Crystal  Symmetry  System  Method  Density of states within about 0.2 eV of the Fermi level [states/eV per atom]  Energy relative to the unstrained cell [meV/atom]  Mean in-plane stress, positive in tension [GPa]
Ti6HfAl  No. 187  biaxial ε_∥ = -0.5%, (0001) plane  PBEsol  0.896  0.497  -1.072